DFT results

Ce2TiAlO6 (space group R-3) / MACE-MPA-0 (machine-learned potential) / cell volume per atom: 12 Å³/atom
In3N2As (space group P3m1) / AM05 / cell volume per atom: 20 Å³/atom
NaLiAu2Pb2Te4 (space group P2) / optB86b-vdW / cell volume per atom: 30 Å³/atom
Y3Ag2 (space group Cmmm) / HSE / cell volume per atom: 27 Å³/atom
FePt2Ni (space group P4/mmm) / HSE / cell volume per atom: 14 Å³/atom
In2NAs (space group P3m1) / HSE / cell volume per atom: 21 Å³/atom
La2InCuSi2 (space group P-6m2) / GGA-PBEsol / cell volume per atom: 23 Å³/atom
Co2HfSi2 (space group I4/mmm), +3% equibiaxial strain in (100) / r²SCAN / cell volume per atom: 14 Å³/atom
HfTa2W3 (space group Amm2) / r²SCAN / cell volume per atom: 17 Å³/atom
Rb2ZrClI2Br3 (space group Fmm2) / r2SCAN+rVV10+SOC / cell volume per atom: 36 Å³/atom
Ba2FeSbO6 (space group Fm-3m) / HSE (remark: not the ground state) / cell volume per atom: 13 Å³/atom
Ca6S5Se (space group C2/m), at a pressure of 2 GPa / PET-OMAD-S (machine-learned potential) / cell volume per atom: 22 Å³/atom
MgLaCo2P2 (space group P-3m1) / LDA / cell volume per atom: 15 Å³/atom
KNa2TlBr3Cl (space group Pm) / HSE / cell volume per atom: 31 Å³/atom
HSbS2 (space group C2/m) / vdW-DF3-opt1 / cell volume per atom: 20 Å³/atom
InGa3Te3S (space group P3m1), +1% equibiaxial strain in (0001) / SCAN+rVV10 (remark: doubtful: the cell isn't fully relaxed) / cell volume per atom: 30 Å³/atom
Mg3Zn2O5 (space group C2/m), -0.75% biaxial strain in the (010) plane / r2SCAN+D3(BJ) / cell volume per atom: 9 Å³/atom
CdHg6S7 (space group R3m) / Stillinger-Weber (force field) / cell volume per atom: 25 Å³/atom
Zn5CdS4Te2 (space group Cm) / MACE-MPA-0 (machine-learned potential) / cell volume per atom: 24 Å³/atom
TaRuIrCo (space group Pmmm) / SCAN+rVV10 / cell volume per atom: 13 Å³/atom
Zr2NiSi (space group P21/m) / GGA-PBEsol / cell volume per atom: 17 Å³/atom
Cr2Ta2C3 (space group C2/m), +2% biaxial strain in the (010) plane / GGA-PBEsol / cell volume per atom: 11 Å³/atom
B20 PtAl / CHGNet 0.3.0 (machine-learned potential) / cell volume per atom: 15 Å³/atom
PbSi7C2Ge6 (space group Imm2), ε_[001] = +0.8%, uniaxial / HSE / cell volume per atom: 19 Å³/atom